First-principles data

Within r²SCAN, Ni₃IrGe₄ (space group Pm, No. 6) is found to have an average energy of a set of vacancies of 1.44 eV.
Within r²SCAN, Fe₃Co₃Si₂ (space group R3m, No. 160) is found to have an average energy of a set of vacancies of 1.03 eV.